Simulation summary

## Ge (germanium), +1.5% biaxial strain in the (001) plane, other dimensions held
GFN1-xTB (tight binding) results
density of electronic states g(E) within roughly 0.2 eV on either side of the Fermi level: 0.018 states/eV per atom
E$_{strained}$ − E$_{unstrained}$: 5.059 meV/atom
average in-plane normal stress (+ tensile, − compressive): 2.154 GPa

## F$_{2}$Pb (#225)
HSE06 results
calculated lowest direct bandgap: 5.898 eV
observed: band gap 5.0 eV (CaF2 type, approximate)